Task: estimate the r²SCAN result for In₄AuCuSc₆ (I4/mmm, tetragonal) (under biaxial strain of +1.5% in the (001) plane).
Answer: volume 21 Å3/atom

Q: What does r²SCAN give for ScTaO₄ (scandium tantalate) (C2/c, monoclinic)?
A: The ΔEf is -3.4 eV/atom.

Task: estimate the GGA-PBEsol result for Cu₂Lu₂Sr₂Se₃S₃ (Cm, monoclinic).
Answer: volume 22 Å3/atom

Q: What does r²SCAN give for GaMg₃La₄ (R3̄m, rhombohedral)?
A: The cell parameter a is 5.536 Å, the c lattice constant is 27.19 Å, the calculated density is 4.820 g/cm³, the mean nearest-neighbour distance is 3.311 Å, the shortest bond length from Ga to its first coordination sphere is 3.248 Å and the maximum first-shell bond length around gallium is 3.348 Å.

Q: What does r²SCAN give for Sn3Ge3Se4Te2 (Cm)?
A: The calculated energy band gap is 0.4 eV.

Task: estimate the r²SCAN result for NiLaMgSi₂ (I4̄m2, tetragonal).
Answer: volume 18 Å3/atom

Task: estimate the GFN1-xTB (tight binding) result for AlGaInBAs₄ (I4̄, tetragonal).
Answer: volume 20 Å3/atom

Task: estimate the GGA-PBEsol result for Ta₂C (tantalum hemicarbide) (R3̄m, rhombohedral).
Answer: mean density of states in a window of roughly ±0.2 eV centred on EF 0.609 states/eV per atom, mean carrier speed at the Fermi energy 3.832 10⁵ m/s, ab-plane unscreened plasma frequency 4.279 eV, direction-averaged ρλ 11.14 10⁻¹⁶ Ω m² and basal-plane ρλ 11.92 10⁻¹⁶ Ω m²

Task: estimate the GGA-PBEsol result for NbNi (P21/m) (on the lattice of MoNi).
Answer: mean density of states in a window of roughly ±0.2 eV centred on EF 0.989 states/eV per atom, mean carrier speed at the Fermi energy 3.277 10⁵ m/s, orientationally averaged unscreened plasma frequency 5.895 eV and direction-averaged ρλ 6.282 10⁻¹⁶ Ω m²

Task: estimate the GGA-PBEsol result for NbAu₃Te₄ (P4̄3m, cubic) ((110) plane strained biaxially by -3%, remaining dimensions unchanged) (remark: without LO-TO splitting).
Answer: maximum zone-center phonon frequency (no LO-TO splitting) 226 1/cm

Task: estimate the GGA-PBEsol result for Be₂HgCd₃Te₆ (P3m1, trigonal).
Answer: volume 30 Å3/atom

Q: What does HISS give for ZnLaYAl (F-43m)?
A: The volume is 26 Å3/atom.